Simulation summary

LAK run on TiNi2Si2 [P4/mbm, no. 127], in the MoNi2Si2 lattice (remark: doubtful) finished: net magnetic moment = 0.07 μB per atom